Calculated properties

[LAK on r²SCAN geometries] a-InZnO (In:Zn = 2:1), O atom (bonded to 3 In; to 3 In and 1 Zn without the defect; 2.61 Å from the defect) at an O vacancy holding two H (charge +2; as one H on metal and a hydroxyl; the missing O was bonded to 4 In; nearest metals In at 2.1 Å, In at 2.3 Å, In at 2.3 Å, In at 2.7 Å and Zn at 3.7 Å) (remark: such values missed their lab check; a learned potential made the glass): nuclear quadrupole coupling constant C_Q of ¹⁷O = 4.35 MHz
[r²SCAN] amorphous In-Zn oxide (In:Zn = 1:3), O atom (bonded to 2 In and 2 Zn; 4.00 Å from the defect) at interstitial H (charge -1; as H on metal; nearest metals Zn at 1.6 Å, In at 1.9 Å, Zn at 2.7 Å, Zn at 3.0 Å and Zn at 3.1 Å) (remark: such values missed their lab check; a learned potential made the glass; usually not the lowest form at this charge): nuclear quadrupole coupling constant C_Q of ¹⁷O = 3.58 MHz, ηQ = 0.20
[HSE06 on r²SCAN geometries] a-InZnO (In:Zn = 1:1), O atom (bonded to 4 In; to 3 In without the defect; 3.44 Å from the defect) at interstitial H (charge -1; as a hydroxyl; nearest metals Zn at 2.5 Å, In at 2.6 Å, In at 2.8 Å, Zn at 2.8 Å and In at 3.5 Å) (remark: such values missed their lab check; a learned potential made the glass; it may ionize in a larger cell; metals trap two of the electrons, and in HSE06 such forms are almost never as stable as charge +1; includes a lasting rearrangement of the glass): nuclear quadrupole coupling constant C_Q of ¹⁷O = 3.04 MHz
[HSE06 on r²SCAN geometries] a-GaZnO (Ga:Zn = 5:1), O atom (neighbours Ga at 1.86 Å (which has 4 O), Ga at 1.86 Å (4 O), Ga at 1.97 Å (4 O); 2.4 Å from the defect) at an O vacancy (charge 0; the missing O was bonded to 3 Ga; nearest metals Ga at 1.4 Å, Ga at 1.6 Å, Ga at 2.0 Å, Ga at 2.8 Å and Zn at 3.1 Å) (remark: such values missed their lab check; a learned potential made the glass): nuclear quadrupole coupling constant C_Q of ¹⁷O = 5.96 MHz, ηQ = 0.88
[r²SCAN with semicore states] amorphous mixed oxide of indium, gallium and zinc in the atomic proportions 2:1:3, O atom (bonded to 2 In and 2 Zn at 2.00 to 2.19 Å), defect-free quenched configuration #7 (remark: such values missed their lab check; a learned potential made the glass): nuclear quadrupole coupling constant C_Q of ¹⁷O = -3.06 MHz
[HSE06 on r²SCAN geometries] a-GaZnO (Ga:Zn = 1:5), O atom (bonded to 1 Ga and 3 Zn; to 1 Ga and 2 Zn without the defect; 2.59 Å from the defect) at an O vacancy holding two H (charge +2; as one H on metal and a hydroxyl; the missing O was bonded to 1 Ga and 3 Zn; nearest metals Ga at 1.7 Å, Zn at 2.1 Å, Zn at 2.1 Å, Zn at 2.3 Å and Zn at 3.4 Å) (remark: such values missed their lab check; a learned potential made the glass): nuclear quadrupole coupling constant C_Q of ¹⁷O = -1.50 MHz
[r²SCAN with semicore states] a-GaZnO (Ga:Zn = 1:2), O atom (bonded to 3 Ga at 1.84 to 1.95 Å), defect-free quenched configuration #6 (remark: such values missed their lab check; a learned potential made the glass): nuclear quadrupole coupling constant C_Q of ¹⁷O = 5.83 MHz
[LAK on r²SCAN geometries] a-InZnO (In:Zn = 5:1), O atom (bonded to 3 In and 1 Zn at 1.93 to 2.30 Å), defect-free quenched configuration #4 (remark: such values missed their lab check; a learned potential made the glass): nuclear quadrupole coupling constant C_Q of ¹⁷O = 3.58 MHz
[HSE06 on r²SCAN geometries] amorphous mixed oxide of indium, gallium and zinc in the atomic proportions 2:3:1, O atom (bonded to 2 In and 1 Zn; 3.09 Å from the defect) at an O vacancy (charge 0; the missing O was bonded to 1 In and 2 Ga; nearest metals Ga at 1.7 Å, Ga at 1.8 Å, In at 2.6 Å, In at 3.2 Å and Zn at 3.5 Å) (remark: such values missed their lab check; a learned potential made the glass): nuclear quadrupole coupling constant C_Q of ¹⁷O = 3.32 MHz
[LAK on r²SCAN geometries] amorphous In-Ga-Zn oxide (In:Ga:Zn = 1:3:6), O atom (bonded to 1 Ga and 3 Zn; 2.64 Å from the defect) at an O vacancy holding two H (charge +2; as one H on metal and a hydroxyl; the missing O was bonded to 1 Ga and 3 Zn; nearest metals Ga at 1.6 Å, Zn at 2.1 Å, Zn at 2.1 Å, Zn at 2.6 Å and In at 3.4 Å) (remark: such values missed their lab check; a learned potential made the glass; the sign means little, as η is near 1): nuclear quadrupole coupling constant C_Q of ¹⁷O = 2.68 MHz
[r²SCAN] amorphous In-Ga-Zn oxide (In:Ga:Zn = 1:3:2), O atom (neighbours Zn at 1.93 Å (which has 5 O), Ga at 1.94 Å (3 O), Zn at 2.10 Å (4 O), Zn at 2.10 Å (4 O); 3.27 Å from the defect) at an O vacancy (charge 0; the missing O was bonded to 2 Ga and 2 Zn; nearest metals Zn at 1.5 Å, Ga at 1.5 Å, Zn at 2.3 Å, Ga at 2.3 Å and Ga at 3.5 Å) (remark: such values missed their lab check; a learned potential made the glass): nuclear quadrupole coupling constant C_Q of ¹⁷O = 2.88 MHz, ηQ = 0.60
[LAK on r²SCAN geometries] a-GaZnO (Ga:Zn = 1:1), O atom (bonded to 1 Ga and 3 Zn; 3.14 Å from the defect) at an O vacancy holding two H (charge +2; as one H on metal and a hydroxyl; the missing O was bonded to 2 Ga and 1 Zn; nearest metals Ga at 1.8 Å, Zn at 2.2 Å, Ga at 2.9 Å, Zn at 3.1 Å and Ga at 3.2 Å) (remark: such values missed their lab check; a learned potential made the glass; the sign means little, as η is near 1): nuclear quadrupole coupling constant C_Q of ¹⁷O = 1.84 MHz
[HSE06 on r²SCAN geometries] amorphous mixed oxide of indium, gallium and zinc in the atomic proportions 5:1:6, O atom (bonded to 1 In, 1 Ga and 2 Zn; 3.66 Å from the defect) at interstitial H (charge -1; as H on metal; nearest metals Zn at 1.7 Å, In at 1.9 Å, Zn at 2.2 Å, Zn at 3.3 Å and Zn at 3.3 Å) (remark: such values missed their lab check; a learned potential made the glass; usually not the lowest form at this charge): nuclear quadrupole coupling constant C_Q of ¹⁷O = -3.64 MHz
[r²SCAN] a-GaZnO (Ga:Zn = 2:1), O atom (bonded to 2 Ga and 1 Zn; 3.08 Å from the defect) at an O vacancy (charge +2; the missing O was bonded to 2 Ga and 1 Zn; nearest metals Zn at 2.2 Å, Ga at 2.7 Å, Ga at 3.3 Å, Ga at 3.5 Å and Zn at 3.5 Å) (remark: such values missed their lab check; a learned potential made the glass): nuclear quadrupole coupling constant C_Q of ¹⁷O = 6.59 MHz, ηQ = 0.28
[r²SCAN] amorphous InGaZnO4 (cooled at 3 K/ps), O atom (bonded to 1 In, 1 Ga and 1 Zn; to 1 In, 2 Ga and 1 Zn without the defect; 2.69 Å from the defect) at an O vacancy holding one H (charge -1; as H on metal; the missing O was bonded to 3 Ga; nearest metals Ga at 1.7 Å, Ga at 2.0 Å, Ga at 2.2 Å, Ga at 3.0 Å and Zn at 3.3 Å) (remark: such values missed their lab check; a learned potential made the glass; metals trap two of the electrons, and in HSE06 such forms are almost never as stable as charge +1): nuclear quadrupole coupling constant C_Q of ¹⁷O = 4.32 MHz, ηQ = 0.43
[LAK on r²SCAN geometries] a-InGaO (In:Ga = 1:2), O atom (bonded to 1 In and 2 Ga at 1.87 to 2.18 Å), defect-free quenched configuration #7 (remark: such values missed their lab check; a learned potential made the glass): nuclear quadrupole coupling constant C_Q of ¹⁷O = 5.65 MHz